Q: What does r2SCAN+U give for K2Mn(SO4)2·4H2O [P-1]?
A: The occupation n_3p per S atom is 1.2, the VBM-referenced center of mass of the occupied S 3p partial DOS is -6.74 eV, the occupation n_2p per O atom is 5.0 and the VBM-referenced center of mass of the occupied O 2p partial DOS is -4.00 eV.